Calculated properties

- CrSe$_2$ (chromium selenide), 2D slab, uniaxial strain of +1% in the sheet plane, transverse to the shortest primitive vector: r2SCAN D(E) averaged from about 0.2 eV below to about 0.2 eV above E$_F$ 0.595 states/eV per atom, degree of spin polarisation around E$_F$ 73.37 %, highest spin magnetic moment among all atomic sites 2.653 Bohr magnetons, E(ε) − E(0) 0.636 meV per atom, uniaxial stress (tension positive) 0.530 N/m
- TaGa3 (I4/mmm), on the lattice of TaAl3: PBEsol average nearest-neighbor distance 2.708 Å, average of the 12 shortest interatomic distances from the Ga site 2.811 Å
- HfZrGe$_2$O$_8$ (C2/m, no. 12): PBE lattice constant a 9.410 Å, lattice constant b 6.163 Å, lattice parameter c 4.705 Å, theoretical density 6.610 g/cm³, average nearest-neighbor distance 1.961 Å, conventional-cell β 91.23 deg
- ZnSnO$_2$ (zinc tin oxide), 2D slab: PBE+D3(BJ) (remark: doubtful) valence band maximum below the vacuum level 4.07 eV
- Ta2Al3C4 (P63/mmc): PBEsol formation energy from the elements -0.30 eV/atom
- Ti$_2$N$_2$O (I4/mmm, no. 139): r2SCAN formation energy from the elements -2.21 eV/atom
- Ag8S (F-43m): LDA D(E) averaged from about 0.2 eV below to about 0.2 eV above E$_F$ 0.172 states/eV per atom, ΔE (vs. Immm phase) 146.5 meV per atom
- Sr$_3$Hf$_2$ZrO$_9$ (strontium hafnium zirconium oxide) (P4/mmm, no. 123), +3% biaxial strain parallel to (001): SevenNet-l3i5 (machine-learned potential) E(ε) − E(0) 27.66 meV per atom, average in-plane stress (tensile positive) 9.661 GPa